Calculated properties

crystal; space group; system; theory; result
normal spinel magnesium orthotitanate; -; temperature: 300; r²SCAN+U; "phonon thermal conductivity in the c direction at 300 K from the BTE with r2SCAN+U force constants 28.50 W/(m·K); increase in κ_L for isotopically pure versus natural material at 300 K in r2SCAN+U 2.4 %"
CuRhO2; P63/mmc, No. 194; temperature: 300; r²SCAN+U; phonon thermal conductivity in the c direction at 300 K from the BTE with r2SCAN+U force constants 78.65 W/(m·K)